According to DFT (PBE), a (11-20) slab of TiTaCAl (space group R3m) (7.7 Å thick) has a workfunction of 3.58 eV.

According to DFT (PBEsol), a (001) slab of NbH (space group I4/mmm) (7.9 Å thick) has a workfunction of 3.79 eV.

At the DFT (PBEsol) level, a (0001) slab of corundum-type Ti2O3 (space group R-3c) (4.6 Å thick) shows a workfunction of 3.34 eV. Experimentally, Ti2O3 (R-3c) has a work function of 3.9 eV (single crystal, (10-12) face, UHV cleaved).

At the DFT (r2SCAN) level, a (010) slab of CoAl6 (space group Immm) (7.5 Å thick) shows a workfunction of 4.12 eV.

According to DFT (r2SCAN), a (010) slab of ZrTaN2 (space group C2/m) (7.6 Å thick) has a workfunction of 3.91 eV.

At the DFT-LDA level, a (010) film of Ag2InSn (about 10 Å thick (on the ordered crystal's own axes), with Au for the outermost In) shows a workfunction of 4.66 eV.

At the DFT-LDA level, a thin film exposing the (001) face of NiSi (ca. 9 Å thick, outermost nickel exchanged for iron) (remark: doubtful) shows a workfunction of 4.76 eV.

According to DFT (r2SCAN), a thin film exposing the (010) face of TiGe2 (with a thickness of about 11 Å) has a workfunction of 4.67 eV.

According to revPBE, a thin film exposing the (001) face of AuGa (ca. 10 Å thick, outermost gallium exchanged for tin) (remark: doubtful) has a workfunction of 4.11 eV.

According to DFT (PBEsol), a (110) slab of rocksalt HfN (space group Fm-3m) (12.8 Å thick) has a workfunction of 3.80 eV. As measured, HfN (Fm-3m) has a work function of 3.7 eV.

According to revPBE, V_W^{×} (site 2 of 2) in a sheet of W2MoS6 (27-atom supercell) has a workfunction of 5.40 eV.

According to DFT-LDA, a (110) slab of TiGeSi (space group Fdd2) (4.2 Å thick) has a workfunction of 4.72 eV.

At the DFT (PBE) level, a (11-20) slab of Nb2WCN2 (space group P3m1) (4.4 Å thick) shows a workfunction of 3.99 eV.

According to DFT (PBEsol), a (010) slab of TiPdSi2 (space group Pmc21) (9.5 Å thick) has a workfunction of 4.71 eV.

At the DFT (PBEsol) level, V_C^{×} (site 1 of 3) in a sheet of Pb3Si2C3 (32-atom supercell) (remark: doubtful) shows a workfunction of 4.16 eV.

According to DFT (PBEsol), a (010) slab of B4N3P (space group Cm) (4.1 Å thick) (remark: doubtful) has a workfunction of 5.71 eV.